compound  symmetry  system  theory  remark  result
Mn3GeC  I4/mcm  -  r2SCAN  -  net moment 1.51 μB per atom
Rb3K2AgSb2  R-3m  -  AM05  doubtful: it includes the strain energy of another functional's geometry  energy of formation -0.44 eV per atom
SeO2  Pmc21  Au substituting for Se (site 2 of 2), 1 in 8  HSE06+D3  -  computed widest gap near the Fermi level 2.025 eV; computed gap between filled and empty levels 2.025 eV; net spin moment of the cell 1 μB; largest spin moment on one atom 0.349 μB
Ni4ZnO5  C2/m  point defect V_O⁰ (next to 4 Ni and 2 Zn), 30-atom cell  HSE12s  not the ground state; doubtful  computed widest gap near the Fermi level 1.933 eV
(101) Sc5Zn4Al surface  P4/mmm  13.0 Å film  PBEsol  -  work function 3.65 eV
Sr2NiO3Cl  P4/nmm  -  r2SCAN+rVV10  -  net moment 0.14 μB per atom
(010) InBNP surface  Cm  7.5 Å film  HSE06  doubtful: it includes the strain energy of another functional's geometry  surface energy -0.32 J/m²
Al2SnO5  Cmcm  point defect Sb_Sn, 1 in 6  PBEsol  doubtful: the moment doesn't fit the electron count, so bands are partly filled on this k-mesh  net spin moment of the cell 0.889 μB; largest spin moment on one atom 0.152 μB
La4AuBr5  C2/m  -  PBEsol  -  density of states within about 0.2 eV of the Fermi level 0.539 states/eV per atom; shear modulus (Hill average) 10.48 GPa; Young's modulus (Hill average) 26.69 GPa; Poisson's ratio (Hill average) 0.273; longitudinal speed of sound in a polycrystal 2.397 km/s; transverse speed of sound in a polycrystal 1.339 km/s
(110) BaSr2Zn surface  P4/mmm  11.2 Å film  HSE06  -  work function 2.51 eV
(101) SnGe2 surface  I41/amd  8.2 Å film, hydrogen-capped  HSE06  -  computed band gap 0.81 eV
NbVP  P31m  Mo substituting for V, 1 in 9  r2SCAN+rVV10  -  substitution energy 0.58 eV
Sn5Ge7  P3m1  point defect Ga_Ge (site 1 of 7), 1 in 21  PET-OMAD-S (machine-learned potential)  -  substitution energy -0.02 eV
Sr2ScTaO6  C2/m  point defect Mo_Ta, 1 in 4  DD-r2SCANH  -  computed gap between filled and empty levels 2.816 eV; net spin moment of the cell 1 μB; largest spin moment on one atom 0.597 μB
Zr2Fe2In  P4/mbm  point defect Ta_Zr, 1 in 12  r2SCAN+rVV10  -  substitution energy 0.84 eV
alpha-chromium  -  point defect Mn_Cr, 1 in 32  r2SCAN+rVV10  doubtful: the cells may be in different spin or electronic states, so their differences needn't come from the stated change  substitution energy -7.29 eV
Ga2AlAsSb2  Pm  point defect Sn_Ga (site 3 of 4), 1 in 8  r2SCAN  -  lattice constant a 7.422 Å; lattice constant b 4.282 Å; lattice constant c 10.44 Å; mean distance from the doped site to its 4 nearest neighbours 2.752 Å; change in volume per atom 2.887 %
PtNi2B  Cmcm  neutral Pt-on-B antisite, 24-atom cell  HSE06  -  density of states within about 0.4 eV of the Fermi level 0.470 states/eV per atom
HfCu2Al  P63/mmc  neutral Cu vacancy, 32-atom cell  PBEsol  -  density of states within about 0.4 eV of the Fermi level 0.407 states/eV per atom
(100) Sc2NbSi2 surface  P4/mbm  13.7 Å film  optPBE-vdW  doubtful: it includes the strain energy of another functional's geometry  surface energy 2.20 J/m²
(010) Ga3NPAs surface  Imm2  5.5 Å film  r2SCAN  -  ionization potential 4.87 eV
SrRuFeGe2  I-4m2  -  WC  -  density of states within about 0.4 eV of the Fermi level 0.740 states/eV per atom; spin polarisation near the Fermi level -46.06 %; largest spin moment on one atom 1.643 μB
TiAl3-type Pd3In  I4/mmm  point defect Lu_Pd (site 1 of 2), 16.7% Lu  optB88-vdW  -  density of states within about 0.4 eV of the Fermi level 0.404 states/eV per atom
ordered InSe0.5S0.5  P63mc  two-dimensional crystal, 1 layer  r2SCAN+D3(BJ)  -  mean distance to the nearest neighbour 2.583 Å; height between the outermost atoms 5.232 Å; lattice constant a 3.940 Å